hydroxylated m-HfO2(-111) with 2.3 terminal and 2.3 bridging OH groups per nm², reaction Ni(CO)4 → Ni(CO)3* + CO (neutral ligand's displacement), 1.31 nm² cell
functional: transition-state theory on r2SCAN+rVV10
remark: not checked against measurements
log10 of the rate constant in s⁻¹ from the adsorbed state at 300 °C: 3.6
log10 of the rate constant in s⁻¹ from the adsorbed state at 400 °C: 5.0